Calculated properties

Formula, Symmetry, Functional, Remark, E_form [eV per atom], observed
La₂Tm₂NiO₇, No. 12, PBE+U, -, -3.42, -
KCu4In6, P-6m2, PET-OMAD-S (machine-learned potential), -, -0.02, -
Al₃Co, No. 44, WC, -, -0.23, "Al3Co (phase not stated): formation enthalpy = -36.4 kcal/mol, or -0.395 eV/atom (298 K)"
Ca3AsBiO7, I4mm, r²SCAN, doubtful: it includes the strain energy of another functional's geometry, -2.05, -
Sc2V, P-6m2, PBEsol, -, 0.26, -
Ta₄AlTe₄Se₄, No. 216, LDA, doubtful: it includes the strain energy of another functional's geometry, -0.54, -
Sn₄GeS₃Te₂, No. 160, RPBE, doubtful: it includes the strain energy of another functional's geometry, -0.22, -
stannite Cu2CdSnSe4, I-42m, PBEsol, -, -0.34, -
LuNi₅, No. 191, SevenNet-l3i5 (machine-learned potential), -, -0.36, -
HfMo₂N₃, No. 12, r²SCAN, -, -0.89, -
Hf₃Nb₃C₄, No. 156, MACE-MPA-0 (machine-learned potential), -, -0.59, -
Mo₄S₃Se₃Te₂, No. 156, MACE-MPA-0 (machine-learned potential), doubtful: it includes the strain energy of another functional's geometry, -0.60, -